First-principles data

| compound | space group | theory | remark | formation energy referenced to the F$\bar{4}$3m phases of CdAuSn and CdAuIn [meV atom⁻¹] |
|---|---|---|---|---|
| Au$_{2}$Cd$_{2}$InSn | #115 | MS-PBEl | doubtful | 2.516 |